DFT results

[Sr(C6H5O7)(OH)(H2O)4]²⁻ in aqueous solution (distorted square antiprismatic, singlet, ligand bound by 1 alcohol OH and 2 carboxyl O, protonated at coordinated alcohol O; ligand, in any protonation state: citrate) was studied in ωB97M-V/SMD//B3LYP-D4 with no outer waters, where its intrinsic atomic orbital (IAO) charge of the Sr atom equals 1.78 e, its IAO group charge of cit equals -2.82 e, its mean IAO charge of the aqua ligands equals -0.06 e, its net IAO charge on coordinated hydroxide equals -0.72 e and its max q_IAO(H) equals 0.419 e.